DFT results

Ta$_4$VPd (space group Amm2, #38), under uniaxial strain of +3% in the [100] direction by SOGGA => electronic DOS in a window of about ±0.2 eV centered on the Fermi energy 0.959 states/eV per atom, strain energy E$_s$ 6.677 meV/atom, σ (uniaxial, tension positive) 4.300 GPa
SnBr$_2$ (space group P$\bar{3}$m1, #164) by rev-vdW-DF2 => calculated band gap 1.80 eV; vs expt.: SnBr2 (Pnma): band gap 3.4 eV